formula & space group & case & method & remark & result \\
\hline
monoclinic ZrO2 & P21/c & Ca on Zr's site next to N on O's site, charge +3, at a 3-fold site of O, C1 symmetry & PBEsol at r²SCAN's lattice & the structure may be metastable in r2SCAN & mean distance from N to 2 O neighbours (for the defect's N) 1.270 Å \\
argutite (germanium dioxide) & - & Al–N complex (AlGe–NO), q = +4, point group C1 & RPBE at r²SCAN's lattice & the defect has a further local mode, which wasn't calculated; further local modes may be missing & mean distance from N to 2 O neighbours (for the defect's N) 1.281 Å; mean distance from Al to 3 O neighbours (for the defect's Al) 1.748 Å \\
HfO2 & Pca21 & N on O's site, charge +3, at a 3-fold site of O, C1 symmetry & PBEsol at r²SCAN's lattice & - & mean distance from N to 2 O neighbours (for the defect's N) 1.448 Å \\
cubic scandium oxide & - & Mg–N complex (MgSc–NO), q = +3, point group C1 & RPBE at r²SCAN's lattice & - & mean distance from N to 2 O neighbours (for the defect's N) 1.374 Å; mean distance from Mg to 3 O neighbours (for the defect's Mg) 2.005 Å \\